| Compound | Space group | Case | Method | Remark | Result | experimental value |
|---|---|---|---|---|---|---|
| ScAlN2O8 | C2, monoclinic | - | SevenNet-l3i5 (machine-learned potential) | without LO-TO splitting | highest phonon wavenumber at q = 0 (without LO–TO splitting) 1050 cm-1 | - |
| Mo4SSe7 | Pm | -2% uniaxial strain along [100] | rVV10 | - | directional harmonic mean hole mass ⟨1/mh*⟩⁻¹ 1.023 m0; E_strained − E_unstrained 4.163 meV/atom; longitudinal stress in uniaxial tension (+) or compression (−) -3.215 GPa | - |
| BeSeO4 | I-4, tetragonal | - | MACE-MPA-0 (machine-learned potential) | - | GH 28.99 GPa; VRH Young's modulus 67.53 GPa; elastic stiffness coefficient c11 78.13 GPa; elastic stiffness coefficient c12 -11.77 GPa; elastic stiffness coefficient c13 27.16 GPa; elastic stiffness coefficient c33 70.94 GPa | - |
| CdCrS2 | R3m, rhombohedral | keeping the CdCrSe2 lattice | r²SCAN | - | D(E) averaged from about 0.2 eV below to about 0.2 eV above EF 0.588 states/eV per atom; average electron speed at the Fermi level 2.497 10⁵ m/s; spin polarisation of the electronic states near the Fermi level 100 %; maximum atom-resolved spin moment 3.760 Bohr magnetons | - |
| Cr4S3OBr4 | - | atomically thin sheet, +0.5% equibiaxial in-plane strain | LDA | - | net spin moment 1.00 μ_B/atom | - |
| Sr3AsSb | Pm-3m | - | PBEsol+D3(BJ) | doubtful: the gap is so narrow that the bands may be inverted | directional harmonic mean hole mass ⟨1/mh*⟩⁻¹ 0.066 m0 | - |
| Pb2SbVO6 | Pmm2, orthorhombic | +1% [010] uniaxial strain | GGA-PBEsol | - | maximum first-shell bond length around oxygen 2.127 angstrom; ⟨ε⊥⟩ -0.357 % | - |
| ZnCr2O4 | Fd-3m, cubic | - | LDA+U | not the ground state | maximum atom-resolved spin moment 2.928 Bohr magnetons | - |
| Fe3PdN | Pm-3m | - | GGA-PBE | - | incompressibility 197 GPa | - |
| BaTiO3 | Amm2, orthorhombic | - | HSE | - | computed minimum vertical band gap 3.991 eV | BaTiO3 (tetragonal, P4mm): smallest direct gap = 3.05 eV (single crystal, 298 K, from k^2 extrapolation, optical absorption edge) |
| Ta2O5 | Pbam | +1.2% biaxial strain in the (010) plane | HSE06@PBE | - | computed band-gap energy 4.82 eV | Ta2O5 (phase not stated): band gap = 4.0 eV (n-type) |
| TiSnSi2O8 | P3, trigonal | - | HSEsol | - | computed minimum vertical band gap 5.321 eV | - |